Calculations on Ca2Fe2O4BrCl in Cm with r²SCAN yield a calculated band gap E_g of 0.84 eV.

With LDA, we obtain for the (001) surface of In2S2Se in C2/c (14.9 Å thick film) (remark: doubtful: it includes the strain energy of another functional's geometry) a surface energy σ of 0.24 J/m^2.

As measured, undoped MgSiO3 (enstatite, Pbca) has a band gap of 8.8 eV (300 K, normal-incidence specular reflectance). With GGA-PBEsol, we obtain for substitutional Br on the O site in akimotoite (MgSiO3) in R-3 (4.17% Br doping) a calculated maximum gap around the Fermi energy of 3.772 eV and a calculated energy gap between occupied and unoccupied states of 0.334 eV.

Calculations on substitutional F on the B site (site 1 of 2) in Y3Fe4B4C3 in I4/mmm (25% F doping) with GGA-PBEsol yield an a-axis length of 3.446 angstrom, a c-axis lattice parameter of 30.80 angstrom, an average nearest-neighbor distance at the doped site of 2.207 angstrom and a volume change per atom of 14.31 %.

Calculations on substitutional Ta on the La site (3-fold site) in LaB2C in R-3m (substitution level 1/6) with GGA-PBEsol yield a DOS within ~0.4 eV of E_F of 0.250 states/eV per atom.

With r²SCAN+D3(BJ), we obtain for substitutional P on the Se site (site 4 of 4) in zirconium tin selenide ZrSnSe4 in Cmc21 (substitution level 1/24) (remark: doubtful) a substitution energy of 1.29 eV.

With N12, we obtain for the (11-20) surface of lutetium copper silicide LuCuSi in P63/mmc (8.1 Å thick film) a vacuum work function of 3.64 eV.

With r²SCAN, we obtain for the tantalum niobium oxide TaNbO5 in Pmc21 an electron band mass of 0.76 m0.

With GGA-PBEsol, we obtain for ordered Sr2Pd3ZnAl3.5Ga0.5 in I-42m a DOS within ~0.4 eV of E_F of 0.545 states/eV per atom and an E_mix (ref. Sr2Pd3ZnGa4 and Sr2Pd3ZnAl4, both P-4m2) of 5.762 meV per atom.

Calculations on the rubidium potassium calcium hydride RbKCaH4 in I4mm with GGA-PBEsol yield a bulk modulus B_0 of 20 GPa.

With HSE, we obtain for the (110) surface of W5RuIr4 intermetallic in P4/mmm (7.8 Å thick film) (remark: doubtful: it includes the strain energy of another functional's geometry) a surface energy σ of 3.83 J/m^2.

With optB88-vdW, we obtain for substitutional Se on the vanadium site in InVO4-V (substitution level 1/4) a calculated maximum gap around the Fermi energy of 1.619 eV and a calculated energy gap between occupied and unoccupied states of 0.000 eV.

With PET-OMat-S (machine-learned potential), we obtain for Mg2SeS5 in C2/c a Debye temperature (elastic) of 333.7 K.

With r²SCAN, we obtain for the (10-11) surface of Pd2Ni2Zn3 intermetallic in R-3m (10.5 Å thick film) a DOS within ~0.2 eV of E_F of 0.471 states/eV per atom.

With SCAN+rVV10, we obtain for a neutral Li interstitial in Ba2Lu2O5 in Ima2 (36-atom cell) a total magnetic moment per cell of 1 μB and a maximum site-projected spin moment of 0.066 μB.

With r²SCAN, we obtain for the niobium molybdenum germanide Nb2MoGe2 in P4/mbm an elastic stiffness coefficient c33 of 273.6 GPa, an elastic stiffness coefficient c44 of 131.8 GPa, a ν_H of 0.276, a polycrystalline longitudinal sound velocity of 6.201 km/s, a transverse acoustic velocity v_T in polycrystalline form of 3.450 km/s and a Debye temperature (elastic) of 451.9 K.